Simulation summary

crystal; symmetry; system; theory; remark; result
AuCu4Sn3; Pmm2; neutral Sn vacancy (site 1 of 3), 32-atom cell, from the pure elements; r2SCAN meta-GGA; -; ΔEf 1.67 eV
Ga5As3Se3; Pmm2; Ge substituting for As (site 1 of 2), 1 in 12; MACE-MPA-0 (machine-learned potential); -; substitutional energy 0.82 eV
Ba2MgSn6; P-3m1; (11-20) surface, 6.9 Å film; v2-sregTM; -; work function Φ 3.85 eV
Pb7Sn2; P-31m, No. 162; -; vdW-DF-cx; -; density of states N(E) averaged over approximately EF ± 0.4 eV 0.470 states/eV per atom
Ba2HfNbO6; Fm-3m, No. 225; -; MACE-MPA-0 (machine-learned potential); -; formation enthalpy -3.19 eV atom⁻¹
Ru8SiGe7; R3, No. 146; -; MACE-MPA-0 (machine-learned potential); -; cell volume per atom 14.5 Å^3/atom
ZrTiI4; Cm, No. 8; free-standing 2D crystal, 1 monolayer; rVV10; -; electron affinity 4.02 eV
Pd4Ag3Ga; I4/mmm, No. 139; (100) slab, 4.2-Å-thick slab; HSE06 hybrid DFT; -; density of states N(E) averaged over approximately EF ± 0.2 eV 0.112 states/eV per atom
InGeS3; -; neutral Ge-on-S antisite (site 3 of 3) in a sheet, 30-atom cell, from the pure elements; DFT-LDA; doubtful: it includes the strain energy of another functional's geometry; ΔEf 2.21 eV
T′-lanthanum cuprate; I4/mmm, No. 139; boron at the copper position, 1 of 5 replaced; MACE-MPA-0 (machine-learned potential); -; substitutional energy -4.16 eV
RuAl2; Fddd; Ca substituting for Ru, 1 in 8; HSE06 hybrid DFT; -; "theoretical energy gap between occupied and unoccupied states 0.000 eV; largest atomic spin magnetic moment 0.000 μB"
Sr3GeSe4; Pmn21, No. 31; neutral germanium vacancy, 32 atoms per supercell; HISS; doubtful: the cell, or its vacuum, may be too small for this result; "theoretical largest spacing between adjacent energy levels near the Fermi level 1.337 eV; theoretical energy gap between occupied and unoccupied states 1.337 eV"
Ba2Au3Zn4Al; P-4m2, No. 115; -; DFT (PBEsol); -; density of states N(E) averaged over approximately EF ± 0.4 eV 0.502 states/eV per atom
Ca2Pd4Ge3Si; P-4m2, No. 115; neutral germanium-on-calcium antisite defect, 30 atoms per supercell; DFT (PBEsol); -; density of states N(E) averaged over approximately EF ± 0.4 eV 0.454 states/eV per atom
Sc5Co; C2/m, No. 12; (100) slab, 10.1-Å-thick slab; r2SCAN meta-GGA; -; surface energy 1.16 J/m²
CoPtCu2; P4mm; -; r2SCAN meta-GGA; -; lowest zone-centre optic mode frequency (negative when imaginary) 107.0 cm-1
Y2TaBiO8; I-4m2; -; HSE06 hybrid DFT; -; ΔH_mix relative to YBiO4 (I41/amd) and YTaO4 (I41/amd) 7.155 meV atom⁻¹
SrZnAsF; -; (100) film, about 8 Å thick; HSEsol; -; theoretical electronic band gap 1.73 eV
Pd5Sn; Cmmm; -; SevenNet-0 (machine-learned potential); -; "polycrystalline shear modulus in the Voigt-Reuss-Hill approximation 34.09 GPa; VRH Young's modulus 95.55 GPa; Voigt-Reuss-Hill Poisson ratio ν_VRH 0.401; longitudinal wave velocity of the polycrystalline aggregate 4.313 km s⁻¹; transverse elastic wave velocity in the polycrystal 1.751 km s⁻¹; θD^el 233.3 K"
Tl2O2ClBr; Pmm2, No. 25; free-standing 2D crystal, 1 monolayer; LAK; doubtful: it includes the strain energy of another functional's geometry; formation enthalpy -0.77 eV atom⁻¹
Ag2Zn4AlGaO8; Amm2, No. 38; -; AK13; doubtful; hole effective mass mh* harmonically averaged over directions 3.363 m_0
9R-BaGeO3; R-3m; -; r2SCAN meta-GGA; -; formation enthalpy -2.46 eV atom⁻¹
YPdAs2; P4/nmm, No. 129; (100) slab, 12.0-Å-thick slab; r2SCAN meta-GGA; -; "average nearest-neighbor distance ⟨dNN⟩ 2.603 angstrom; extent of the slab's atomic coordinates along the surface normal 11.30 angstrom; shortest interatomic contact 2.342 angstrom"
Zr8C5N3; R-3m, No. 166; -; DFT-LDA; doubtful: it includes the strain energy of another functional's geometry; formation enthalpy -1.46 eV atom⁻¹
La4Ti3O12; R-3, No. 148; molybdenum at the titanium position (site 2 of 2), 1 of 6 replaced; BLYP; doubtful: differences from other cells or methods may come from unequal k-meshes, smearings or other settings; largest atomic spin magnetic moment 1.239 μB
P4N6O; Pnnm, No. 58; germanium at the phosphorus position (next to 4 N), 1 of 16 replaced; MS1; doubtful: it includes the strain energy of another functional's geometry; substitutional energy 3.47 eV
Pt3Pd3GeSi2; P3, No. 143; -; DFT (PBEsol); -; density of states N(E) averaged over approximately EF ± 0.4 eV 0.213 states/eV per atom
SnGe3S2Se2; R3m, No. 160; neutral tin-on-germanium antisite defect (site 2 of 3), 32 atoms per supercell; HISS; -; theoretical energy gap between occupied and unoccupied states 0.110 eV
BaAl2Te4; P4/nbm, No. 125; (100) slab, 12.7-Å-thick slab; r2SCAN meta-GGA; -; theoretical lowest direct band-gap energy E_dir 2.274 eV
In4AlAs5; I-4; (100) surface, 19.0 Å film; r2SCAN meta-GGA; -; electron affinity 3.70 eV
SrGaSiH; P3m1, No. 156; -; HSE06 hybrid DFT; doubtful: it includes the strain energy of another functional's geometry; formation enthalpy -0.46 eV atom⁻¹
ZrNbAlC; P-3m1, No. 164; (11-20) slab, 8.0-Å-thick slab; DFT (PBEsol); -; density of states N(E) averaged over approximately EF ± 0.2 eV 0.668 states/eV per atom